Simulation summary

Q: What does DFT (PBEsol) give for a neutral vacant B site (VB) (4-fold site) in B2NP (space group P3m1, trigonal) (36-atom cell, chemical potentials of the pure elements)?
A: The defect formation energy is 0.49 eV.

Q: What does HSE06@PBE give for the (11-20) surface plane of PbCdSeTe (space group R3m, rhombohedral) (slab thickness = 8.7 Å)?
A: The computed energy band gap is 2.25 eV.